Computed values

molybdenum [Im-3m, #229], Fᵢ migration, p(F₂) = 1 bar, dilute-solution approximation, compound formation neglected; r2SCAN + harmonic transition-state theory (remark: not checked against measurements); base-10 logarithm of the permeability in atoms per meter per second at 100 °C -4.5; base-10 logarithm of the permeability in atoms per meter per second at 400 °C 5.5; base-10 logarithm of the permeability in atoms per meter per second at 800 °C 10.1
scandium trialuminide [Pm-3m, #221], Fᵢ migration, p(F₂) = 1 bar, dilute-solution approximation, compound formation neglected; r2SCAN+rVV10 + harmonic transition-state theory on rescaled r2SCAN geometries and vibrations (remark: not checked against measurements; beyond the dilute limit, so only a formal value); base-10 logarithm of the permeability in atoms per meter per second at 100 °C 39.4; base-10 logarithm of the permeability in atoms per meter per second at 400 °C 30.2; base-10 logarithm of the permeability in atoms per meter per second at 800 °C 25.9
Nb [Im-3m], H migration by the interstitial mechanism, no tunneling, under 1 bar of H2, as if the solution stayed dilute and no compound formed; PBEsol + harmonic transition-state theory on rescaled r2SCAN geometries and vibrations (remark: the same calculation in r2SCAN missed its lab check on activation energies; rough, as the barrier is comparable to kT; beyond the dilute limit, so only a formal value); base-10 logarithm of the permeability in atoms per meter per second at 100 °C 23.9; base-10 logarithm of the permeability in atoms per meter per second at 400 °C 21.8; base-10 logarithm of the permeability in atoms per meter per second at 800 °C 20.9
tantalum nitride [P-6m2, #187], Fᵢ migration, along the fastest direction [001], p(F₂) = 1 bar, assuming a dilute solution and no compound formation; PBEsol + harmonic transition-state theory on rescaled r2SCAN geometries and vibrations (remark: not checked against measurements; a lower path may have been missed); base-10 logarithm of the permeability in atoms per meter per second at 100 °C -43.7; base-10 logarithm of the permeability in atoms per meter per second at 400 °C -16.3; base-10 logarithm of the permeability in atoms per meter per second at 800 °C -3.5
iridium monosilicide [Pnma, #62], Nᵢ migration, along the fastest direction [010], p(N₂) = 1 bar, assuming a dilute solution and no compound formation; PBEsol + harmonic transition-state theory on rescaled r2SCAN geometries and vibrations (remark: not checked against measurements; reaching this path from the most stable site may cost more); base-10 logarithm of the permeability in atoms per meter per second at 100 °C -19.9; base-10 logarithm of the permeability in atoms per meter per second at 400 °C -3.2; base-10 logarithm of the permeability in atoms per meter per second at 800 °C 4.6
Ru₂Al₃ [I4/mmm, #139], Oᵢ migration, fastest direction, in the (001) plane, at 1 bar O₂, assuming a dilute solution and no compound formation; RPBE + harmonic transition-state theory on rescaled r2SCAN geometries and vibrations (remark: not checked against measurements; beyond the dilute limit, so only a formal value); base-10 logarithm of the permeability in atoms per meter per second at 100 °C 22.3; base-10 logarithm of the permeability in atoms per meter per second at 400 °C 20.3; base-10 logarithm of the permeability in atoms per meter per second at 800 °C 19.5
Ti₂AlC [P6₃/mmc, #194], Hᵢ migration, quantum tunneling not included, direction of highest diffusivity, lying in the (001) plane, H₂ pressure of 1 bar, extrapolated from the dilute limit neglecting compound formation; r2SCAN + harmonic transition-state theory (remark: not checked against measurements); base-10 logarithm of the permeability in atoms per meter per second at 800 °C 18.5
titanium nitride [Fm-3m, #225], Hᵢ migration, H₂ pressure of 1 bar, dilute-solution approximation, neglecting tunneling and compound formation; PBEsol + harmonic transition-state theory on rescaled r2SCAN geometries and vibrations (remark: not checked against measurements); base-10 logarithm of the permeability in atoms per meter per second at 100 °C -16.2; base-10 logarithm of the permeability in atoms per meter per second at 400 °C -0.4; base-10 logarithm of the permeability in atoms per meter per second at 800 °C 6.9
titanium aluminide [P4/mmm, #123], Pᵢ migration, ∥ [001] (fastest axis), P_PH₃ = P_H₂ = 1 bar, dilute behavior assumed, formation of compound phases excluded; r2SCAN+rVV10 + harmonic transition-state theory on rescaled r2SCAN geometries and vibrations (remark: not checked against measurements; run without spin, though r2SCAN would give the crystal moments); base-10 logarithm of the permeability in atoms per meter per second at 100 °C -9.5; base-10 logarithm of the permeability in atoms per meter per second at 400 °C 5.3; base-10 logarithm of the permeability in atoms per meter per second at 800 °C 12.2
rhodium [Fm-3m, #225], Heᵢ migration, at 1 bar He, assuming a dilute solution and no compound formation; r2SCAN + harmonic transition-state theory (remark: not checked against measurements; rough, as the barrier is comparable to kT); base-10 logarithm of the permeability in atoms per meter per second at 100 °C -55.2; base-10 logarithm of the permeability in atoms per meter per second at 400 °C -23.4; base-10 logarithm of the permeability in atoms per meter per second at 800 °C -8.6
palladium [Fm-3m, #225], Clᵢ migration, p(Cl₂) = 1 bar, dilute-solution approximation, compound formation neglected; r2SCAN + harmonic transition-state theory (remark: not checked against measurements; run without spin, though r2SCAN would give the crystal moments); base-10 logarithm of the permeability in atoms per meter per second at 100 °C -29.6; base-10 logarithm of the permeability in atoms per meter per second at 400 °C -8.5; base-10 logarithm of the permeability in atoms per meter per second at 800 °C 1.3
copper [Fm-3m, #225], Clᵢ migration, p(Cl₂) = 1 bar, dilute-solution approximation, compound formation neglected; r2SCAN + harmonic transition-state theory (remark: not checked against measurements; the small cell strains the interstitial, raising its energy; the small cell strains the saddle, raising its energy); base-10 logarithm of the permeability in atoms per meter per second at 100 °C -41.8; base-10 logarithm of the permeability in atoms per meter per second at 400 °C -15.2; base-10 logarithm of the permeability in atoms per meter per second at 800 °C -2.9
cobalt monosilicide [P2₁3, #198], Cᵢ migration, p(CH₄) = p(H₂) = 1 bar, assuming a dilute solution and no compound formation; r2SCAN+rVV10 + harmonic transition-state theory on rescaled r2SCAN geometries and vibrations (remark: not checked against measurements); base-10 logarithm of the permeability in atoms per meter per second at 100 °C -52.2; base-10 logarithm of the permeability in atoms per meter per second at 400 °C -16.6; base-10 logarithm of the permeability in atoms per meter per second at 800 °C 0.1
Ru [P63/mmc], B migration by the interstitial mechanism, in the fastest direction, along [001], under 1 bar each of B2H6 and H2, as if the solution stayed dilute and no compound formed; PBEsol + harmonic transition-state theory on rescaled r2SCAN geometries and vibrations (remark: the same calculation in r2SCAN missed its lab check on diffusivities; beyond the dilute limit, so only a formal value); base-10 logarithm of the permeability in atoms per meter per second at 400 °C 7.3; base-10 logarithm of the permeability in atoms per meter per second at 800 °C 15.0
titanium [P6₃/mmc, #194], Oᵢ migration, along the fastest axis, almost isotropic, H₂O and H₂ partial pressures of 1 bar each, dilute-solution approximation, compound formation neglected; r2SCAN+rVV10 + harmonic transition-state theory on rescaled r2SCAN geometries and vibrations (remark: the same calculation in r2SCAN missed its lab check on diffusivities; beyond the dilute limit, so only a formal value); base-10 logarithm of the permeability in atoms per meter per second at 100 °C 41.9; base-10 logarithm of the permeability in atoms per meter per second at 400 °C 32.4; base-10 logarithm of the permeability in atoms per meter per second at 800 °C 28.1
ruthenium monosilicide [Pm-3m, #221], Fᵢ migration, p(HF) = p(H₂) = 1 bar, assuming a dilute solution and no compound formation; PBEsol + harmonic transition-state theory on rescaled r2SCAN geometries and vibrations (remark: not checked against measurements); base-10 logarithm of the permeability in atoms per meter per second at 100 °C -61.6; base-10 logarithm of the permeability in atoms per meter per second at 400 °C -26.2; base-10 logarithm of the permeability in atoms per meter per second at 800 °C -9.6
V [Im-3m], O migration by the interstitial mechanism, under 1 bar each of H2O and H2, as if the solution stayed dilute and no compound formed; r2SCAN+rVV10 + harmonic transition-state theory on rescaled r2SCAN geometries and vibrations (remark: the same calculation in r2SCAN missed its lab check on diffusivities; run without spin, though r2SCAN would give the crystal moments; beyond the dilute limit, so only a formal value); base-10 logarithm of the permeability in atoms per meter per second at 100 °C 37.7; base-10 logarithm of the permeability in atoms per meter per second at 400 °C 30.0; base-10 logarithm of the permeability in atoms per meter per second at 800 °C 26.5
ruthenium aluminide [Pm-3m, #221], Clᵢ migration, p(Cl₂) = 1 bar, dilute-solution approximation, compound formation neglected; r2SCAN + harmonic transition-state theory (remark: not checked against measurements; the small cell strains the saddle, raising its energy); base-10 logarithm of the permeability in atoms per meter per second at 100 °C -64.6; base-10 logarithm of the permeability in atoms per meter per second at 400 °C -27.9; base-10 logarithm of the permeability in atoms per meter per second at 800 °C -10.8
tungsten [Im-3m, #229], Iᵢ migration, p(I2) = 1 bar, dilute-solution approximation, compound formation neglected; r2SCAN + harmonic transition-state theory (remark: not checked against measurements; the small cell strains the interstitial, raising its energy; the small cell strains the saddle, raising its energy); base-10 logarithm of the permeability in atoms per meter per second at 100 °C -188.1; base-10 logarithm of the permeability in atoms per meter per second at 400 °C -96.7; base-10 logarithm of the permeability in atoms per meter per second at 800 °C -54.3
rhodium aluminide [Pm-3m, #221], Nᵢ migration, p(N₂) = 1 bar, dilute-solution approximation, compound formation neglected; r2SCAN+rVV10 + harmonic transition-state theory on rescaled r2SCAN geometries and vibrations (remark: not checked against measurements); base-10 logarithm of the permeability in atoms per meter per second at 100 °C -23.3; base-10 logarithm of the permeability in atoms per meter per second at 400 °C -4.9; base-10 logarithm of the permeability in atoms per meter per second at 800 °C 3.7
Ni₂Al₃ [P-3m1, #164], Oᵢ migration, fastest direction, in the (001) plane, at 1 bar O₂, assuming a dilute solution and no compound formation; RPBE + harmonic transition-state theory on rescaled r2SCAN geometries and vibrations (remark: not checked against measurements; a lower path may have been missed; reaching this path from the most stable site may cost more; beyond the dilute limit, so only a formal value); base-10 logarithm of the permeability in atoms per meter per second at 100 °C 34.6; base-10 logarithm of the permeability in atoms per meter per second at 400 °C 26.9; base-10 logarithm of the permeability in atoms per meter per second at 800 °C 23.4
ScAl [Pm-3m, #221], Clᵢ migration, p(HCl) = p(H₂) = 1 bar, assuming a dilute solution and no compound formation; r2SCAN+rVV10 + harmonic transition-state theory on rescaled r2SCAN geometries and vibrations (remark: not checked against measurements); base-10 logarithm of the permeability in atoms per meter per second at 100 °C -24.5; base-10 logarithm of the permeability in atoms per meter per second at 400 °C -5.8; base-10 logarithm of the permeability in atoms per meter per second at 800 °C 3.0
Ta [Im-3m], C migration by the interstitial mechanism, under 1 bar each of CH4 and H2, as if the solution stayed dilute and no compound formed; PBEsol + harmonic transition-state theory on rescaled r2SCAN geometries and vibrations (remark: the same calculation in r2SCAN missed its lab check on diffusivities; beyond the dilute limit, so only a formal value); base-10 logarithm of the permeability in atoms per meter per second at 100 °C 6.7; base-10 logarithm of the permeability in atoms per meter per second at 400 °C 16.1; base-10 logarithm of the permeability in atoms per meter per second at 800 °C 20.7
cobalt [P6₃/mmc, #194], Nᵢ migration, FM order, maximum over all directions, reached in the (001) plane, NH₃/H₂ atmosphere with 1 bar of each gas, extrapolated from the dilute limit with compound formation suppressed; PBEsol + harmonic transition-state theory on rescaled RPBE geometries and vibrations (remark: the same calculation in RPBE missed its lab check on diffusivities); base-10 logarithm of the permeability in atoms per meter per second at 100 °C -8.1; base-10 logarithm of the permeability in atoms per meter per second at 400 °C 6.2; base-10 logarithm of the permeability in atoms per meter per second at 800 °C 13.0